Computed values

Within r2SCAN+rVV10, orthorhombic La$_{2}$PSe (Pmmn) is found to have a number of electrons in occupied 5d states per La atom of 2.0, a number of electrons in occupied 4f states per La atom of 0.2, a centre of gravity of the occupied La 4f states with respect to the Fermi energy of -2.46 eV, a number of electrons in occupied 3p states per P atom of 3.8, a centre of gravity of the occupied P 3p states with respect to the Fermi energy of -2.63 eV and a number of electrons in occupied 4p states per Se atom of 4.5.
Within r2SCAN+rVV10, Fr2SiAs2 (Ibam) is found to have a Si–As nearest-neighbor distance of 2.39 Å and a Fr–As nearest-neighbor distance of 3.62 Å.
monoclinic Ba$_{8}$SnGe$_{2}$ (C2/m) was studied in r2SCAN meta-GGA, where its Ba–Ge nearest-neighbor distance equals 3.27 Å and its Ba–Sn nearest-neighbor distance equals 3.54 Å.
Within r2SCAN meta-GGA, monoclinic W$_{2}$RhPt$_{2}$ (C2/m) is found to have a mean W Bader volume of 13.9 Å3, a mean Rh Bader volume of 14.6 Å3 and a mean Pt Bader volume of 16.4 Å3.